DFT results

formula, space group, case, theory, result
ScPdP (scandium palladium phosphide), "P-62m, #189", -, PET-OMat-S (machine-learned potential), Voigt–Reuss–Hill shear modulus 59.59 GPa; Young's modulus E in the Hill approximation 155.2 GPa; elastic modulus C11 202.0 GPa; elastic modulus C12 88.91 GPa; elastic modulus C13 98.58 GPa; elastic modulus C33 200.5 GPa
Cd3 S1 Se1 Te1, "C2221, #20", -, BEEF-vdW, direction-averaged hole mass m_h (harmonic mean) 0.169 m0; formation energy referenced to the I-4m2 phases of Cd3Se2Te and Cd3S2Te 0.740 meV/atom
H1 Na1 Se1, "P21/m, #11", -, r²SCAN+D3(BJ), static dielectric constant κ 7.3
Rb2CaCl2I2, I4/mmm, "+2% biaxial strain in the (001) plane, other dimensions held", r2SCAN, energy relative to the unstrained structure 4.652 meV/atom; average in-plane stress (σ_xx + σ_yy)/2 (tensile > 0) 0.916 GPa
Ti3Zn2Ga intermetallic, "P4/mmm, #123", +0.75% (001) biaxial strain, HISS, mean density of states in a window of roughly ±0.2 eV centred on E_F 0.606 states/eV per atom; energy relative to the unstrained structure 1.230 meV/atom; average in-plane stress (σ_xx + σ_yy)/2 (tensile > 0) 1.307 GPa
Zr2C (zirconium carbide), "R-3m, #166", -, HSEsol, calculated band gap E_g 0.00 eV
Ca6 Ge1 O2 Si1, "Fm-3m, #225", -, SevenNet-l3i5 (machine-learned potential), B_0 70 GPa
B1 Na1 O2, "C2/c, #15", -, r²SCAN+D3(BJ), lowest optical-branch frequency at the BZ center (negative for an imaginary mode) 55.33 cm-1